DFT results

Crystal & Space group & System & Functional & Remark & Density of states within about 0.4 eV of the Fermi level [states/eV per atom] \\
\hline
Hf2Zr2CN2 & I-4m2 & 1 + 1 superlattice & GGA-PBEsol & - & 0.508 \\
Ti2Al3Pt3 & R-3m & m/n superlattice, m = 2, n = 2 & HSE & doubtful: the average over energy may be far from the value at the Fermi level itself, and can even change the other way & 0.479 \\
Hf2Zr2C & P4/mmm & 1 + 1 superlattice & HSE03 & - & 0.946 \\
Zr2ZnN & Cmcm & - & r2SCAN+SOC & - & 0.420 \\
TiPt4 & R-3m & - & HSE & - & 0.719 \\
ordered YSi1.5Ge1.5 & Amm2 & m/n superlattice, m = 1, n = 1 & HSE & - & 0.273 \\
HfBiSb & Pma2 & 2 + 2 superlattice & r²SCAN & doubtful & 0.334 \\
Hf3Ti3Au2 & Pmma & 2 + 2 superlattice & GGA-PBEsol & - & 0.908 \\